Ni$_{3}$Co in R$\bar{3}$m, (10$\bar{1}$0)-oriented surface, d$_{slab}$ = 4.2 Å by DFT-PBEsol → density of states within about 0.2 eV of the Fermi level 1.553 states/eV per atom, spin polarisation near the Fermi level -78.48 %, largest spin moment on one atom 1.884 μB
Cu$_{5}$Ag$_{2}$ in I4/mmm, (001)-oriented surface, d$_{slab}$ = 11.9 Å by DFT-r2SCAN → density of states within about 0.2 eV of the Fermi level 0.290 states/eV per atom
GaNi$_{2}$La$_{2}$ in P4/mbm by DFT-PBEsol → density of states within about 0.2 eV of the Fermi level 0.680 states/eV per atom, elastic constant C11 74.59 GPa, elastic constant C12 77.43 GPa, elastic constant C13 66.28 GPa, elastic constant C33 114.0 GPa, elastic constant C44 41.04 GPa
Cu$_{5}$YLa$_{4}$ in P4/mmm, (110)-oriented surface, d$_{slab}$ = 7.5 Å by r²SCAN+SOC → density of states within about 0.2 eV of the Fermi level 0.876 states/eV per atom
Ti3AuAl2 in P4/mmm, (110) surface, 4.0 Å film by r²SCAN+SOC → density of states within about 0.2 eV of the Fermi level 1.626 states/eV per atom
Co$_{6}$ScGe$_{6}$ in P6/mmm, (10$\bar{1}$1)-oriented surface, d$_{slab}$ = 3.8 Å by DFT-r2SCAN → density of states within about 0.2 eV of the Fermi level 0.700 states/eV per atom
MoV in P4/nmm, (100)-oriented surface, d$_{slab}$ = 12.2 Å by MS-B86bl (remark: doubtful: the cells may differ in a second way, such as a distortion that only some of them made, so their differences needn't come from the stated change) → density of states within about 0.2 eV of the Fermi level 0.913 states/eV per atom
Sn$_{3}$Rh$_{2}$RuMg$_{3}$ in P$\bar{6}$2m, (10$\bar{1}$0)-oriented surface, d$_{slab}$ = 19.5 Å by DFT-PBEsol → density of states within about 0.2 eV of the Fermi level 0.515 states/eV per atom